Simulation summary

formula  space group  case  theory  remark  result
TiIrO4  I4_1md  (110) facet, slab thickness = 4.6 Å  DFT (PBEsol)  -  surface energy γ 1.5 J/m²
Ba2Nb5O9  P4/mmm  point defect F_{O} (site 4 of 4), 1 out of 18  HISS  -  electronic DOS in a window of about ±0.4 eV centered on the Fermi energy 0.122 states/eV per atom
SrCrMn2F8  Cmmm  (100) facet, slab thickness = 10.5 Å  r2SCAN+rVV10  not the ground state; doubtful: it includes the strain energy of another functional's geometry  surface energy γ 0.5 J/m²
Zr2FeAl3  R-3m  point defect Al_{Zr}^×, 24-atom host supercell  DFT (PBEsol)  -  electronic DOS in a window of about ±0.4 eV centered on the Fermi energy 0.840 states/eV per atom; spin polarization ratio near the Fermi energy -14.85 %; net spin magnetisation per cell 6.681 μB; largest atomic spin magnetic moment 1.788 μB